DFT results

crystal  symmetry  case  theory  remark  result
ordered AlP0.5Sb0.5  R3m, No. 160  +1% biaxial strain in the (0001) plane  AM05  without LO-TO splitting  top zone-centre optical mode 410 1/cm
InGaSTe  Pmn21  +3% uniaxial strain along [100]  GGA-PBEsol  -  unit-cell edge length a 4.199 angstrom; cell parameter along the b axis 10.65 angstrom; c 4.509 angstrom; crystallographic density Dx 5.670 g/cm³; average nearest-neighbour interatomic distance 2.587 angstrom; shortest Te–neighbor distance in the first coordination shell 2.662 angstrom